Calculated properties

ZrCuTlSe3 [#63] by DFT (r2SCAN) -> mean effective mass m* of the heavier charge carrier 0.70 m_e
ThPb2O4 [#139] by r²SCAN+rVV10 -> net spin moment 0.0 Bohr magnetons per atom